* boron nitride (BN) [F-43m], Cr_B, charge -1, spin 2, about Cs symmetry, nucleus: B with 4 N at 1.50 to 1.59 Å, 2.59 Å from the atom with the most spin: PBEsol on HSE06 geometries ¹¹B Fermi contact term A_iso 2.37 MHz, ¹¹B anisotropic hyperfine constant b (A∥ = a + 2b) 1.16 MHz, spin density integrated over the atom's Voronoi cell 0.019 electrons
* w-aluminum nitride, nearest-neighbor B_Al–B_Al pair, charge +1, spin 1/2, about C1 symmetry, nucleus: B with 4 N at 1.60 to 1.66 Å, part of the defect, 1.6 Å from the atom with the most spin: DD-PBE0 on HSE06 geometries ¹¹B Fermi contact term A_iso -22.7 MHz, ¹¹B anisotropic hyperfine constant b (A∥ = a + 2b) 2.61 MHz, ¹¹B quadrupolar coupling constant C_Q -0.25 MHz, spin density integrated over the atom's Voronoi cell -0.012 electrons